First-principles data

Formula & Symmetry & Theory & Splitting between the top valence band and the next same-spin band [eV] \\
\hline
Bi2MnTe4 & C2/m & r²SCAN+rVV10 & 0.00 \\
AgHg(SO4)2 & C2/m, No. 12 & DFT (r2SCAN) & 0.07 \\
Ca4Fe9O17 & P1 & r²SCAN+U & 1.04 \\
C12H16Br4CuN2 & P-1, No. 2 & r²SCAN+rVV10 & 0.10 \\